First-principles data

Q: What does r2SCAN+rVV10 give for Mn7Sb2S10 (C2/m)?
A: The net moment is 0.00 μB per atom.

Task: estimate the r2SCAN result for cubic Ga3Mg (Pm-3m).
Answer: net moment 0.00 μB per atom

Q: What does r2SCAN+rVV10 give for monoclinic AsNdSe (P21/m) (remark: 4f moments left out)?
A: The net moment is 0.00 μB per atom.

Q: What does r2SCAN+rVV10 give for tetragonal Au5Bi2Sb3Sr10 (I4/mmm)?
A: The net moment is 0.00 μB per atom.

Task: estimate the r2SCAN result for tetragonal Ir2Ta (I41/amd).
Answer: net moment 0.00 μB per atom

Q: What does PBEsol give for cubic AuNTi3 (Pm-3m) (remark: the magnetic order is undecided)?
A: The net moment is 0.10 μB per atom.

Task: estimate the PBEsol result for tetragonal CaIn2MoZr2 (P4/mmm).
Answer: net moment 0.00 μB per atom

Task: estimate the r2SCANh result for cubic BaInMoO6Rb (F-43m).
Answer: net moment 0.00 μB per atom